V₃GeC in Cmcm, no. 63 by r2SCAN => net spin moment 0.00 Bohr magnetons per atom